## InGaZnO₄ (amorphous, low density, 4.75 g/cm³), O vacancy holding one H (charge 0; as H on metal; the missing O was bonded to 1 In, 1 Ga and 1 Zn; nearest metals Zn at 1.7 Å, Ga at 1.9 Å, In at 2.8 Å, Ga at 3.2 Å and Zn at 3.7 Å)
HSE06 results
remark: not checked against measurements; a learned potential made the glass; it may ionize in a larger cell
energy above the average of the two neighbouring charge states (positive values indicate a form that is never stable): 0.23 eV